DFT results

## orthorhombic Au2Ga (space group Cmc21)
r2SCAN results
plasma frequency: 4.18 eV
rms Fermi velocity: 8.49 ×10⁵ m/s
resistivity times mean free path: 25.0 ×10⁻¹⁶ Ω m²
lowest plasma frequency: 3.89 eV
highest plasma frequency: 4.39 eV
resistivity times mean free path along best axis: 23.3 ×10⁻¹⁶ Ω m²

## orthorhombic La2CoGa (space group Cmcm)
r2SCAN results
plasma frequency: 2.76 eV
rms Fermi velocity: 3.37 ×10⁵ m/s
resistivity times mean free path: 23.4 ×10⁻¹⁶ Ω m²
lowest plasma frequency: 2.63 eV
highest plasma frequency: 2.86 eV
resistivity times mean free path along best axis: 22.6 ×10⁻¹⁶ Ω m²

## orthorhombic La2IrSn (space group Cmcm)
r2SCAN results
plasma frequency: 3.39 eV
rms Fermi velocity: 5.20 ×10⁵ m/s
resistivity times mean free path: 24.9 ×10⁻¹⁶ Ω m²
lowest plasma frequency: 1.98 eV
highest plasma frequency: 4.28 eV
resistivity times mean free path along best axis: 19.4 ×10⁻¹⁶ Ω m²

## Ca2AuAl3 (space group P63/mmc)
r2SCAN results
plasma frequency: 2.76 eV
rms Fermi velocity: 4.66 ×10⁵ m/s
resistivity times mean free path: 32.4 ×10⁻¹⁶ Ω m²
lowest plasma frequency: 2.64 eV
highest plasma frequency: 2.82 eV
resistivity times mean free path along best axis: 32.1 ×10⁻¹⁶ Ω m²

## tetragonal Ta2Fe6B (space group I4/mmm)
r2SCAN results
plasma frequency: 2.22 eV
rms Fermi velocity: 1.75 ×10⁵ m/s
resistivity times mean free path: 19.5 ×10⁻¹⁶ Ω m²
lowest plasma frequency: 2.14 eV
highest plasma frequency: 2.26 eV
resistivity times mean free path along best axis: 19.4 ×10⁻¹⁶ Ω m²

## orthorhombic Hf3Bi (space group Cmcm)
r2SCAN results
plasma frequency: 3.18 eV
rms Fermi velocity: 3.24 ×10⁵ m/s
resistivity times mean free path: 16.8 ×10⁻¹⁶ Ω m²
lowest plasma frequency: 3.01 eV
highest plasma frequency: 3.37 eV
resistivity times mean free path along best axis: 15.1 ×10⁻¹⁶ Ω m²

## cubic NbRhIrCu (space group F-43m)
r2SCAN results
plasma frequency: 2.81 eV
rms Fermi velocity: 4.98 ×10⁵ m/s
resistivity times mean free path: 34.2 ×10⁻¹⁶ Ω m²

## orthorhombic Au2BiSb (space group Pmmn)
r²SCAN+rVV10 results
plasma frequency: 6.93 eV
rms Fermi velocity: 10.8 ×10⁵ m/s
resistivity times mean free path: 11.7 ×10⁻¹⁶ Ω m²
lowest plasma frequency: 6.44 eV
highest plasma frequency: 7.31 eV
resistivity times mean free path along best axis: 10.6 ×10⁻¹⁶ Ω m²

## orthorhombic DyCo2In (space group Pmma)
r2SCAN results
plasma frequency: 2.66 eV
rms Fermi velocity: 3.01 ×10⁵ m/s
resistivity times mean free path: 22.5 ×10⁻¹⁶ Ω m²
lowest plasma frequency: 1.36 eV
highest plasma frequency: 3.50 eV
resistivity times mean free path along best axis: 14.6 ×10⁻¹⁶ Ω m²

## rhombohedral La8As3Te4Se (space group R-3m)
r²SCAN+rVV10 results
plasma frequency: 2.97 eV
rms Fermi velocity: 4.99 ×10⁵ m/s
resistivity times mean free path: 29.8 ×10⁻¹⁶ Ω m²
lowest plasma frequency: 2.53 eV
highest plasma frequency: 3.16 eV
resistivity times mean free path along best axis: 26.9 ×10⁻¹⁶ Ω m²

## Ba4NiGa3 (space group Pmm2)
r2SCAN results
plasma frequency: 2.12 eV
rms Fermi velocity: 2.84 ×10⁵ m/s
resistivity times mean free path: 33.2 ×10⁻¹⁶ Ω m²
lowest plasma frequency: 1.09 eV
highest plasma frequency: 3.02 eV
resistivity times mean free path along best axis: 18.0 ×10⁻¹⁶ Ω m²

## hexagonal Ta2V3Pt (space group P63/mmc)
r2SCAN results
plasma frequency: 3.21 eV
rms Fermi velocity: 2.75 ×10⁵ m/s
resistivity times mean free path: 13.9 ×10⁻¹⁶ Ω m²
lowest plasma frequency: 2.80 eV
highest plasma frequency: 3.90 eV
resistivity times mean free path along best axis: 9.77 ×10⁻¹⁶ Ω m²

## B2 TiFe
r2SCAN results
plasma frequency: 3.72 eV
rms Fermi velocity: 5.99 ×10⁵ m/s
resistivity times mean free path: 21.6 ×10⁻¹⁶ Ω m²

## monoclinic Hg2USe2 (space group C2/m)
r²SCAN+rVV10 results
plasma frequency: 2.34 eV
rms Fermi velocity: 3.81 ×10⁵ m/s
resistivity times mean free path: 36.3 ×10⁻¹⁶ Ω m²
lowest plasma frequency: 1.50 eV
highest plasma frequency: 2.92 eV
resistivity times mean free path along best axis: 22.8 ×10⁻¹⁶ Ω m²

## Sr8Au3In4N5 (space group Immm)
r2SCAN results
plasma frequency: 2.32 eV
rms Fermi velocity: 4.86 ×10⁵ m/s
resistivity times mean free path: 57.9 ×10⁻¹⁶ Ω m²
lowest plasma frequency: 0.47 eV
highest plasma frequency: 3.92 eV
resistivity times mean free path along best axis: 22.4 ×10⁻¹⁶ Ω m²

## orthorhombic PdPtZn (space group Cmmm)
r2SCAN results
plasma frequency: 6.33 eV
rms Fermi velocity: 7.50 ×10⁵ m/s
resistivity times mean free path: 9.89 ×10⁻¹⁶ Ω m²
lowest plasma frequency: 6.04 eV
highest plasma frequency: 6.51 eV
resistivity times mean free path along best axis: 9.48 ×10⁻¹⁶ Ω m²